formula; symmetry; system; theory; remark; result
amorphous Si3N4 with 4.3 NH2 and 4.3 NH per nm²; -; "etch step (*N)SiF3 + HCl(g) → *NH + SiClF3(g) (HCl breaking the last Si-N back bond; once the site has reacted with 2 HF), at the Si that starts bonded to F at 1.57, F at 1.58, F at 1.59 and N at 1.68 Å, whose 1.68 Å bond breaks, 1.16 nm² cell"; transition-state theory on HSE06-D3(BJ)//r²SCAN+rVV10; "r2SCAN+rVV10 missed its lab check on barriers; a higher saddle may lie on the way; its edge-sharing tetrahedra may be unusually reactive; one patch of a glass that a learned potential made; one site of one small amorphous model; the reference surface relaxed to a lower form; the surface is metastable, as it has a lower form"; "log10 of the rate of crossing the barrier in s⁻¹ (from the gas at 1 Torr, per free site, 250 °C) -18.7; log10 of the rate of crossing the barrier in s⁻¹ (from the gas at 1 Torr, per free site, 600 °C) -10.2"
an O vacancy near the interface of orthorhombic Hf0.5Zr0.5O2(100) on amorphous Al2O3; -; 0.8 Å into the orthorhombic Hf0.5Zr0.5O2 from interface 1, at a site bonded to 1 Al + 1 Hf + 1 Zr; TASK; "one site in one model; the same calculation in HSE06 missed its lab check"; "transition level above valence band of orthorhombic Hf0.5Zr0.5O2 (+2/+1) 4.02 eV; transition level above valence band of orthorhombic Hf0.5Zr0.5O2 (+1/0) 4.27 eV"
InP; -; pair made of interstitial H and an In vacancy defect, charge -1, spin 1/2, about Cs symmetry, nucleus: In with 4 P at 2.54 to 2.57 Å, 2.56 Å from the atom with the most spin, mean of 2 alike; HSE06; the isotropic part lacks core polarization; "isotropic ¹¹⁵In hyperfine coupling a -100 MHz; axial ¹¹⁵In hyperfine coupling b (A∥ = a + 2b) -2.66 MHz"
NH2/H-terminated GaN(10-10) (one NH2 on each top-layer Ga, one H on each top-layer N); -; "surface N atom (bonded to 3 H and Ga; donating an H bond to N, donating an H bond to O; 0.1 Å above the adsorbate-free surface's top heavy atom) beside reacted acetic acid (split into C2H3O2 (with no bond to the surface) and H (on N)), coverage 1.01 per nm²"; r²SCAN ΔSCF on r²SCAN+rVV10 geometries; "its lab check passed, but had no case like this; other products may be lower"; "core-level N 1s binding energy (from the vacuum level of the adsorbate-free surface, calibrated to one measured line) 403.87 eV; core-level N 1s binding-energy shift (relative to the substrate's own line) 2.80 eV; initial-state part of the N 1s shift (relative to the substrate's own line) 1.14 eV; final-state (screening) part of the N 1s shift (relative to the substrate's own line) 1.66 eV"
SiH3SiHSiH3 on acac-precovered (3.4 nm⁻²) Si-terminated CoSi2(111); -; 1.49 nm² cell, acac: acetylacetonate; rev-vdW-DF2; "the surface itself rearranges; the layer rearranges into a higher form than its reference, and a lower one may exist; the layer has a lower arrangement that the search missed"; "shortest bond from adsorbate Si to surface Co 2.27 Å; shortest bond from adsorbate Si to surface Si 2.60 Å; longest Si-H bond length within the adsorbate 1.52 Å; Si-Si bond length within the adsorbate 2.36 Å"
monoclinic HfO2; -; pair made of Hf-site Sr and O-site C, in its lowest form at each charge; HSE06; "the supercell may bias an open shell's anisotropy; not checked against measurements"; "lowest principal value of the elastic dipole (positive if it expands the crystal) (charge -1, Fermi level at the valence band top) 12.1 eV; middle principal value of the elastic dipole (positive if it expands the crystal) (charge -1, Fermi level at the valence band top) 23.5 eV; highest principal value of the elastic dipole (positive if it expands the crystal) (charge -1, Fermi level at the valence band top) 31.9 eV"
ionization equilibrium [Pb(C3H3O4)(H2O)3]⁺ ⇌ H⁺ + [Pb(C3H2O4)(H2O)3] in aqueous media; -; ligand, in any protonation state: malonate; DLPNO-CCSD(T)/CBS//B3LYP-D4 plus ωB97M-V/SMD solvation with no outer waters and a literature proton hydration energy; "the same calculation in ωB97M-V/SMD missed its lab check; the method's mean absolute error on like measurements is 4.4 log units"; pKa at 25 °C 5.9
OH-terminated α-cristobalite SiO2(101) bearing 4.9 single Si–OH groups per square nanometer; -; "C atom (in C9H17N2O3Zr; bonded to H, O and 2 C; one of 2 alike) of the adsorbed product of the step O-Zr(C5H5)(NMe2)2* + O3 → O-Zr(NMe2)2(C5H5O3)* (earlier: ZrCp(NMe2)3 binds at O-H and loses NMe2 as HNMe2), coverage 0.61 per nm²"; r²SCAN on r²SCAN+rVV10 geometries; the product may have lower forms; "Bader charge of C (ground state) 0.35 e; Bader charge of C (with the core hole, counting its charge) -0.65 e; adsorbate's gain of Bader electrons with the core hole (which overstates the charge transfer) 0.08; range of the initial-state C 1s shifts over the like atoms (highest less lowest) 0.17 eV"
amorphous oxide of In and Zn in the atomic ratio 2:1; -; "O atom (bonded to 2 In and 1 Zn; to 3 In and 1 Zn without the defect; 2.39 Å from the defect) at an O vacancy holding one H (charge +1; as H on metal; the missing O was bonded to 3 In and 1 Zn; nearest metals In at 2.3 Å, In at 2.4 Å, In at 2.4 Å, Zn at 2.7 Å and In at 2.9 Å)"; r²SCAN; "such values missed their lab check; a learned potential made the glass; the structure isn't a minimum in HSE06; includes a lasting rearrangement of the glass"; "quadrupole coupling C_Q of ¹⁷O 4.77 MHz; field-gradient asymmetry η 0.42"
AlN(0001), with three F for every four top Al atoms; -; C atom (bonded to O, and to Al of the surface) of intact adsorbed CO, coverage 1.00 per nm²; HSE06 ΔSCF on r²SCAN+rVV10 geometries; "not checked against measurements; the slab has an unscreened polarization field; a bond of the surface opens; less sure, as electrons probably drifted into a level that the hole pulls down"; core-level C 1s binding-energy shift (relative to C bonded to O in gaseous CO) -0.63 eV
Ge-O bond breaking by HF(aq) plus H3O⁺(aq) in GeO modeled as a Ge(OH)-OGeOH cluster; -; 3 further explicit waters, etchant at 1 mol/L, its parts already together, associative path; ωB97M-V/C-PCM//B3LYP-D4; this method missed its lab check; "Gibbs energy barrier at 25 °C (largest rise from the reactants or any minimum reached first) 24.2 kJ/mol; log10 of the Eyring rate per bond in s⁻¹ (25 °C, 1 mol/L of preassociated etchant) 8.6"
amorphous oxide of In and Ga in the atomic ratio 1:2; -; "O atom (bonded to 2 In and 1 Ga; 3.95 Å from the defect) at interstitial H (charge +1; as a hydroxyl; nearest metals Ga at 2.5 Å, Ga at 2.7 Å, Ga at 2.7 Å, In at 2.7 Å and Ga at 3.3 Å)"; LAK on r²SCAN geometries; "such values missed their lab check; a learned potential made the glass"; quadrupole coupling C_Q of ¹⁷O 5.18 MHz
zinc blende BP; F-43m; B-site Cr, charge -1, no free-carrier scattering, 1e20 defects/cm³, 300 K, relaxation-time approximation; PBEsol (partly with r²SCAN force constants) + T-matrix and Boltzmann transport; "the same calculation in r2SCAN missed its lab check on dopants that give free carriers; from a small supercell, whose images affect the defect strongly"; "phonon frequency (below which 50% of the heat is carried) 2.9 THz; phonon mean free path (below which 50% of the heat is carried) 800 nm"
hydroxylated α-Al2O3(0001), with 15.3 bridging OH per nm²; -; band of the umbrella of CH3 bonded to C (2 modes per cell) at the reacting site after the step Ru(dmbd)(CO)3 → Ru(dmbd)(CO)2* + CO (dmbd = 2,3-dimethylbutadiene), 1.4 nm² cell; r²SCAN+rVV10; "not checked against measurements; the product may have lower forms"; infrared intensity (per cell, field normal to the surface) 4.7 km/mol
a-In–Ga–Zn–O with cation ratio In:Ga:Zn = 1:3:6; -; "Zn atom (bonded to 4 O; 3.46 Å from the defect) at an O vacancy (charge 0; the missing O was bonded to 2 Ga and 1 Zn; nearest metals Ga at 1.5 Å, Ga at 1.6 Å, Zn at 2.4 Å, Ga at 3.3 Å and Zn at 3.5 Å)"; r²SCAN; "such values missed their lab check; a learned potential made the glass"; "quadrupole coupling C_Q of ⁶⁷Zn 26.3 MHz; field-gradient asymmetry η 0.88"
bare monoclinic ZrO2(-111); -; reaction Zr(NMe2)4 → Zr(NMe2)3* + NMe2* (dissociative adsorption), 1.33 nm² cell; rev-vdW-DF2//r²SCAN+rVV10; "not checked against measurements; other bonds change too"; reaction energy (from the separated reactants to the product) -2.51 eV
inward diffusion of N at the stepped Rh(211) surface; -; the most weakly bound atom of an adsorbed layer of 5.6 N atoms/nm² (4 per cell), with the others left on the surface, from its most stable site on the surface to that up to 2.15 Å deep; rev-vdW-DF2 + harmonic transition-state theory; "not checked against measurements; metastable, as a structure with two adatoms bonded lies lower"; "log10 of the rate constant in s⁻¹ (200 °C) 1.2; log10 of the rate constant in s⁻¹ (300 °C) 3.2; log10 of the rate constant in s⁻¹ (400 °C) 4.5"
H interstitial in a TiN(001)/monoclinic HfO2(010)/TiN(001) stack containing 7.5 additional O per nm²; -; 3.9 Å inside the electrode from interface 2, 9.4×10¹³ per cm²; LAK; "one site in one model; only metastable here; not checked against measurements"; formation energy at the electrode's Fermi level (against H2 molecules) 2.24 eV
amorphous Si-O-C network in which 9% of the atoms are C and none are H (model stoichiometry Si42C10O64); -; reaction Si-C + HBr → Si-Br + H-C of one molecule with one Si-C bond, at one 1.89 Å bond picked as typical, with the attacked Si bonded to 2 O and 2 C, and the leaving C to 4 Si at angles of 82°, 112° and 120° to the bond, at the transition state; r²SCAN+rVV10; the glass is a bond-switching model; "imaginary wavenumber with the rest of the glass held still 987 cm-1; distance from the attacked Si to the leaving C 2.11 Å; distance from the attacked Si to the molecule's Br 2.92 Å; distance from the molecule's Br to the transferred H 1.97 Å; distance from the leaving C to the transferred H 1.40 Å"
bare Nb(110); -; ordered monolayer of the phosphonic acid C18H39O3P (R-PO(OH)2 → RPO3H* + ½ H2, R = octadecyl); rev-vdW-DF2; "not checked against measurements; a small difference, which magnifies errors"; "reaction energy per added molecule (on going from 3.72 to 4.34 per nm², negative if favourable) -3.8 eV; reaction energy per added molecule (on going from 4.34 to 5.21 per nm², negative if favourable) -4.5 eV"
acetylacetonate deligation of adsorbed Al(acac)(CH3) to Al(CH3)* + acac* on the Ru(10-11) surface; -; acac: acetylacetonate; harmonic transition-state theory on rev-vdW-DF2; "this method missed its lab check on barriers; the barrier may be too low, as DFT didn't follow the whole path"; "log10 of the forward rate constant in s⁻¹ (200 °C) 2.5; log10 of the forward rate constant in s⁻¹ (300 °C) 4.5; log10 of the forward rate constant in s⁻¹ (400 °C) 5.9; log10 of the backward rate constant in s⁻¹ (300 °C, per site at unit coverages) 6.0"
N-terminated ε-TaN(10-11) with Pt in place of one N atom 4.8 Å below the surface; -; -; rev-vdW-DF2; -; "height of Pt above the clean surface's top atoms -4.83 Å; displacement of Pt from the lattice site 0.42 Å; distance from Pt to the nearest Ta 2.31 Å; distance from Pt to the nearest N 2.77 Å; Bader charge of Pt -1.33 e; largest displacement of a host atom 0.64 Å"
uncovered (110) face of molybdenum; -; "band of the C-H stretch of CH3 bonded to C (the lower in wavenumber of 2 such; one mode per cell) at the reacting site after the step ZnEt2 → ZnEt* + Et*, 1.1 nm² cell"; PBEsol; "not checked against measurements; the product may have lower forms"; infrared intensity (per cell, field normal to the surface) 2.0 km/mol
quartz-type GeO2; -; pair made of Ge-site Si and Ge-site Si, charge 0, C1 symmetry, local vibrational mode: the 13th highest of 16, in a phonon gap; r²SCAN; its lab check passed, but had no case like this; "harmonic wavenumber 404 cm-1; harmonic wavenumber (³⁰Si in place of ²⁸Si at both of the defect's Si) 402 cm-1"